Calculated properties

| Crystal | System | Functional | Remark | Hole optical mass [mₑ] | Unscreened free-carrier plasma energy [eV] |
|---|---|---|---|---|---|
| crystalline Si₃Ge (P-4m2) with 1.9×10²⁰ cm⁻³ of Al impurities at 1.56% Ge-site occupancy | ordered alloy, periodic array of neutral dopants, at the undoped r2SCAN lattice, no spin-orbit coupling | TASK on r²SCAN geometries | the same calculation in HSE06 missed its lab check | 0.293 | 0.942 |